DFT results

We ran DFT-r2SCAN on hexagonal GaN (P63mc) with Cl substituting for 2.78% of the N atoms (1.2×10²¹ cm⁻³) (periodic array of neutral dopants, at the undoped r2SCAN lattice, no spin-orbit coupling) (remark: the same calculation in HSE06 missed its lab check) and found that its rigid-band blue shift of the absorption edge of the undoped host at the same electron density is 2.098 eV, its electron optical mass (pristine host, rigid-band model, same carrier concentration) is 0.606 m_e and its unscreened free-carrier plasma energy from rigid filling of the undoped host's conduction bands to the same electron concentration is 2.36 eV.

When InP (F-43m) with Ca on 3.12% of the In sites (6.1×10²⁰ cm⁻³) (periodic array of neutral dopants, at the undoped r2SCAN+rVV10 lattice, no spin-orbit coupling) is calculated with HSE06 on r²SCAN geometries (remark: this method missed its lab check), the BM shift (undoped host, RBA, same hole density p) is 0.337 eV, the optical m* (undoped host, RBA, same hole density p) is 0.496 m_e and the bare plasma energy for the same number of holes in the rigid bands of the undoped host is 1.31 eV.

When cubic ZnS (F-43m) with Al on 6.25% of the Zn sites (1.6×10²¹ cm⁻³) (periodic array of neutral dopants, at the undoped r2SCAN lattice, no spin-orbit coupling) is calculated with DFT-r2SCAN (remark: the same calculation in HSE06 missed its lab check), the rigid-band blue shift of the absorption edge of the undoped host at the same electron density is 1.323 eV, the electron optical mass (pristine host, rigid-band model, same carrier concentration) is 0.505 m_e and the unscreened free-carrier plasma energy from rigid filling of the undoped host's conduction bands to the same electron concentration is 2.09 eV.

When Ge:V (Fd-3m, 3.12 at.% substitutional, N_V = 1.4×10²¹ cm⁻³) (periodic array of neutral dopants, at the undoped r2SCAN lattice, no spin-orbit coupling, conduction band edge taken at L) is calculated with LAK on r²SCAN geometries (remark: the same calculation in HSE06 missed its lab check), the optical band gap widening is 0.922 eV.

When silicon-doped GaAlAs2 (P-4m2) with [Si_Ga] = 1.4×10²¹ cm⁻³ (12.5% of that sublattice) (ordered alloy, periodic array of neutral dopants, at the undoped r2SCAN lattice, no spin-orbit coupling) is calculated with HSE06 on r²SCAN geometries (remark: this method missed its lab check), the rigid-band blue shift of the absorption edge of the undoped host at the same electron density is 0.486 eV, the electron optical mass (pristine host, rigid-band model, same carrier concentration) is 0.356 m_e and the unscreened free-carrier plasma energy from rigid filling of the undoped host's conduction bands to the same electron concentration is 2.30 eV.

When CdTe (F-43m) with I on 6.25% of the Te sites (9.0×10²⁰ cm⁻³) (periodic array of neutral dopants, at the undoped r2SCAN+rVV10 lattice, no spin-orbit coupling) is calculated with LAK on r²SCAN geometries (remark: the same calculation in HSE06 missed its lab check; the sampled k-points may miss some valleys), the optical gap widening in a charged cell of the undoped host with as many extra electrons and a uniform positive background is 1.199 eV, the electron effective mass from the plasma frequency (undoped host in jellium, same n) is 0.363 m_e and the unscreened free-carrier plasma energy of the undoped crystal with as many electrons and a uniform neutralising background is 1.85 eV.

When bulk GaSb (F-43m) in which 3.12% of the antimony sites are occupied by selenium (impurity density 5.5×10²⁰ cm⁻³) (periodic array of neutral dopants, at the undoped r2SCAN+rVV10 lattice, no spin-orbit coupling) is calculated with TASK on r²SCAN geometries (remark: the same calculation in HSE06 missed its lab check; the sampled k-points may miss some valleys), the optical gap widening in a charged cell of the undoped host with as many extra electrons and a uniform positive background is 0.597 eV, the electron effective mass from the plasma frequency (undoped host in jellium, same n) is 0.175 m_e and the unscreened free-carrier plasma energy of the undoped crystal with as many electrons and a uniform neutralising background is 2.08 eV.

We ran TASK on r²SCAN geometries on Sn-doped GaAs (F-43m, 6.25% of As sites substituted, 1.4×10²¹ cm⁻³) (periodic array of neutral dopants, at the undoped r2SCAN lattice, no spin-orbit coupling) (remark: the same calculation in HSE06 missed its lab check) and found that its optical band gap widening is 0.346 eV.